| Compound | Symmetry | System | Theory | Remark | Result |
|---|---|---|---|---|---|
| orthorhombic TiMoGe₂Si₂ | Amm2 | - | GGA-PBEsol | - | average DOS within approximately ±0.2 eV of the Fermi level 0.421 states/eV per atom; G_Hill 126.5 GPa; VRH Young's modulus 302.8 GPa; polycrystalline Poisson's ratio ν (Hill average) 0.197; isotropic aggregate VP 7.094 km s⁻¹; aggregate shear-wave velocity VS 4.359 km s⁻¹ |
| PdSi2 | Fm-3m | on the lattice of NiSi2 | HSE | - | average DOS within approximately ±0.2 eV of the Fermi level 0.216 states/eV per atom; avg. Fermi velocity vF 7.399 10⁵ m/s |
| Fe2P-type Pd₂Ge | - | +5.4% [0001]/[112̄0] shear strain | r²SCAN | - | average DOS within approximately ±0.2 eV of the Fermi level 0.239 states/eV per atom; ΔE vs. the undeformed cell 11.22 meV/atom; stress in shear 4.391 GPa |
| rhombohedral InAg₂Sb | R3̄m | - | WC | - | average DOS within approximately ±0.2 eV of the Fermi level 0.365 states/eV per atom; avg. Fermi velocity vF 8.258 10⁵ m/s |
| orthorhombic BaMg₂Au | Cmcm | - | r2SCAN+SOC | doubtful | average DOS within approximately ±0.2 eV of the Fermi level 0.485 states/eV per atom |
| trigonal LaAu₂ZnAl₂ | P3̄m1 | - | HSE | - | average DOS within approximately ±0.2 eV of the Fermi level 0.400 states/eV per atom |
| tetragonal Ru₄Al₃Ge | P4/mmm | in the Fe₄Al₃Ge lattice | AM05 | - | average DOS within approximately ±0.2 eV of the Fermi level 0.556 states/eV per atom |
| tetragonal Ta₂NbC₂Si | I4mm | in the Ta₂VC₂Si lattice | rev-vdW-DF2 | - | average DOS within approximately ±0.2 eV of the Fermi level 0.239 states/eV per atom |
| TiRh3 | Pm-3m | +3% uniaxial strain along [001] | r²SCAN | - | average DOS within approximately ±0.2 eV of the Fermi level 0.888 states/eV per atom; avg. Fermi velocity vF 4.183 10⁵ m/s; ΔE vs. the undeformed cell 9.808 meV/atom; uniaxial stress (tension positive) 7.501 GPa |
| cubic CuZnBi | F4̄3m | - | GGA-PBEsol | - | average DOS within approximately ±0.2 eV of the Fermi level 0.330 states/eV per atom; avg. Fermi velocity vF 10.46 10⁵ m/s |
| orthorhombic ZrNbWPd | Immm | uniaxial [010] strain of -2% | GGA-PBEsol | - | average DOS within approximately ±0.2 eV of the Fermi level 0.726 states/eV per atom; ΔE vs. the undeformed cell 3.541 meV/atom; uniaxial stress (tension positive) -3.569 GPa |
| beta-AuSe | - | +1.5% [001] uniaxial strain, lateral dimensions fixed | rev-vdW-DF2 | - | average DOS within approximately ±0.2 eV of the Fermi level 0.082 states/eV per atom |